{"compound": "polar o-phase (Pca21) HfO2 (011) film with 16 layers of metal ions and vacuum on both sides", "system": "polar along c, both faces bare and identified by their as-cleaved polarity", "method": "one-shot HSE06 on r²SCAN+rVV10 orbitals and geometries", "remark": "not checked against measurements", "energy of the crystal that it was cut from relative to the bulk monoclinic (P21/c) phase [meV per cation]": 71.9}
{"compound": "polar o-phase (Pca21) Hf0.5Zr0.5O2 (101) film with 7 layers of metal ions and vacuum on both sides", "system": "P ∥ c, alternating Hf/Zr planes, unpassivated", "method": "HSE06 on r²SCAN+rVV10 geometries", "remark": "not checked against measurements", "energy of the crystal that it was cut from relative to the bulk monoclinic (P21/c) phase [meV per cation]": 66.5, "vacuum level at the polarization's positive face minus that at its negative face [eV]": -2.03}